Computed values

Compound	Symmetry	Functional	d$_{NN}$(Zn–Ga) [Å]	d$_{NN}$(Ga–Ga) [Å]
ZnGa3	P4/mmm	DFT (r2SCAN)	2.80	2.89